DFT results

Within r2SCAN+D4, AlInS$_3$ [Cm, No. 8] is found to have a theoretical smallest direct gap of 2.244 eV.